Simulation summary

| Crystal | Symmetry | Case | Theory | K_0 [GPa] |
|---|---|---|---|---|
| In2IBr | Amm2 | 1 + 1 superlattice | GGA-PBEsol | 21 |